DFT results

At the SevenNet-0 (machine-learned potential) level, Ga3AlGe4O14 (space group P1, No. 1) shows a formation energy from the elements of -1.9 eV atom⁻¹.

According to HSE06 hybrid DFT, Ag2MgGeTe4 (space group P1, No. 1) has a formation energy from the elements of -0.4 eV atom⁻¹.